Simulation summary

GeCSi6 (Pm) by PET-OMat-S (machine-learned potential) => energy of mixing from GeSi3 and CSi3 in the P2/m structure 17.94 meV/atom